| Formula | System | Functional | Remark | Force pulling the Cl back (at 89.8 fs) [eV/Å] |
|---|---|---|---|---|
| rearranged form of amorphous InGaZnO4 with OH, then modified (added HCl: 3.4 per nm²) | recoil ejection of Cl from the surface, kick along the outward normal to the Cl atom, which has 1 Cl-Zn bond to the surface and is outermost, 1.16 nm² cell at 0 K, one trajectory after a recoil of 5.656 eV | r²SCAN molecular dynamics | the fragment may still share charge with the slab where its flight was stopped; a learned potential made the glass | 0.54 |